DFT results

triclinic Li₂Pt₂Ti₂O₉ (P-1) | r2SCAN (remark: with most of the surface rearranged) | elongation of the equilibrium shape: 1.19 | flatness of the equilibrium shape: 1.08 | share of the equilibrium shape on its main form of face: 18 % | mean surface energy of the equilibrium shape: 1.05 J/m² | formation energy of a 5 nm particle: -1.869 eV per atom | sphericity of the equilibrium shape: 0.90
monoclinic BiAsTe₃ (P2₁/m) | r2SCAN+rVV10 | elongation of the equilibrium shape: 1.05 | flatness of the equilibrium shape: 1.51 | share of the equilibrium shape on its main form of face: 28 % | mean surface energy of the equilibrium shape: 0.30 J/m² | formation energy of a 5 nm particle: -0.001 eV per atom | sphericity of the equilibrium shape: 0.92
monoclinic Y₂Ti(AsF₆)₄F₆ (C2/m) | r2SCAN | elongation of the equilibrium shape: 2.04 | share of the equilibrium shape on its main form of face: 76 %
trigonal Mg₂V₄B₉ (P-3m1) | r2SCAN | elongation of the equilibrium shape: 1 | flatness of the equilibrium shape: 4.13 | share of the equilibrium shape on its main form of face: 64 % | mean surface energy of the equilibrium shape: 1.23 J/m² | formation energy of a 5 nm particle: -0.494 eV per atom | sphericity of the equilibrium shape: 0.68
HfZr4N4 (I4/m) | r2SCAN | elongation of the equilibrium shape: 1 | flatness of the equilibrium shape: 1.09 | share of the equilibrium shape on its main form of face: 61 % | mean surface energy of the equilibrium shape: 1.68 J/m² | formation energy of a 5 nm particle: -1.540 eV per atom | sphericity of the equilibrium shape: 0.83
hexagonal Hf₃ZrC₃N (P6₃mc) | r2SCAN | elongation of the equilibrium shape: 1.41 | flatness of the equilibrium shape: 1 | share of the equilibrium shape on its main form of face: 44 % | mean surface energy of the equilibrium shape: 2.53 J/m² | formation energy of a 5 nm particle: -1.026 eV per atom | sphericity of the equilibrium shape: 0.92
orthorhombic Sc₃Ta₂Pb₂B₈ (Immm) | r2SCAN | elongation of the equilibrium shape: 1.1 | flatness of the equilibrium shape: 7.23 | share of the equilibrium shape on its main form of face: 79 % | mean surface energy of the equilibrium shape: 0.59 J/m² | formation energy of a 5 nm particle: -0.628 eV per atom | sphericity of the equilibrium shape: 0.51
orthorhombic Rb₂Nb₄₀Sb₁₁Te₄I₂ (Imm2) | r2SCAN+rVV10 | elongation of the equilibrium shape: 1 | flatness of the equilibrium shape: 12.30 | share of the equilibrium shape on its main form of face: 87 % | mean surface energy of the equilibrium shape: 0.34 J/m² | sphericity of the equilibrium shape: 0.39